trigonal RbNa(BF$_4$)$_2$ in P-3 was studied in HSE, where its theoretical band gap E$_g$ equals 10.2 eV. Within GGA-PBE, lithium azide (LiN$_3$) is found to have a theoretical band gap E$_g$ of 3.6 eV.